| crystal | space group | theory | mean distance from the Sb site to its 6 nearest neighbours [Å] |
|---|---|---|---|
| TaNbSb<sub>2</sub> | Pc | DFT-PBEsol | 2.782 |